DFT results

| Formula | Space group | Method | Heat of formation [eV per atom] |
|---|---|---|---|
| TbB4 | P4/mbm | optB86b-vdW | -0.6 |
| Cd1 Cu3 O12 Ti4 | Im-3 | DFT (PBE) | -2.0 |